DFT results

HSE06 on r2SCAN geometries predicts that an O atom (bonded to 2 In, 1 Ga and 1 Zn; 3.50 Å from the defect) at an O vacancy (charge 0; the missing O was bonded to 2 In and 1 Ga; nearest metals In at 1.5 Å, In at 2.0 Å, Ga at 2.9 Å, Ga at 3.2 Å and In at 3.2 Å) in low-density amorphous InGaZnO4 (5.53 g/cm³) (remark: such values missed their lab check; a learned potential made the glass; the sign means little, as η is near 1) has a quadrupole coupling C_Q of ¹⁷O of 3.07 MHz.